We ran r²SCAN+rVV10 on the reaction O-Ti(OMe)3* + H2O → O-Ti(OH)(OMe)2* + MeOH (co-reactant's ligand exchange; following O-H* + Ti(OMe)4 → O-Ti(OMe)3* + MeOH; the grafted Ti is bonded to one O and one OH of the surface) on (101) surface of α-cristobalite SiO$_2$ with 4.9 Q³ silanols per nm² (1.63 nm² supercell) and found that its vibrational zero-point contribution to the energy barrier from the adsorbed state is -0.08 eV, its ΔZPE‡ relative to the separated reactants is 0.04 eV, its ΔE$_{ZPE}$ for reactant adsorption before reaction is 0.12 eV and its change in zero-point energy from isolated reactants to isolated products is 0.05 eV.

When the etch step (*Si)2(*SiH)Si• + CH2F2(g) → (*Si)2(*SiH)SiF + CH2F(g) (the dangling bond taking F from CH2F2) on Si(100)-(2×1), with one H on each dimer atom (1.18 nm² cell) is calculated with r²SCAN+rVV10, the zero-point energy term ΔZPE in the reaction barrier from the adsorbed state is -0.08 eV, the ZPE correction to E$_{TS}$ (referenced to the separated reactants) is -0.06 eV, the ΔZPE_ads (before reaction) is 0.02 eV and the zero-point contribution to ΔE$_{rxn}$ from separated reactants to separated products is -0.15 eV.